Computed values

[HSE06] SeSr4Te3 in Cmmm: computed band gap = 2.5 eV
[HSE06] CuRh2Y2 in Immm: computed band gap = 0.0 eV
[PBEsol] ScCo2Sn in Fm-3m, -1.5% biaxial strain in the (001) plane: computed band gap = 0.0 eV
[DD-PBE0] BeO4Zn3 in I-42m: computed band gap = 4.1 eV
[LDA+U+SOC] GdO2Sc in R-3m, 8 GPa: computed band gap = 0.0 eV
[HSE06] NaP2RbZn2 in P4mm: computed band gap = 1.2 eV
[DSH] AlSb (aluminium antimonide), shear strain of +2.25% between the [110] and [001] directions: computed band gap = 1.7 eV; vs experiment: unstrained AlSb (sphalerite, F-43m): band gap 1.6 eV (298 K)
[PBEsol+DMFT] NbOS in Pm: computed band gap = 0.0 eV